Computed values

[DFT-PBE] LaPd2Si2 [I4/mmm], on the lattice of LaMn2Si2: product of resistivity and electron mean free path along the c direction = 9.557 10⁻¹⁶ Ω m²
[DFT-PBEsol] Co2 Ru1 Si3 [P4/mmm, tetragonal]: product of resistivity and electron mean free path along the c direction = 37.12 10⁻¹⁶ Ω m²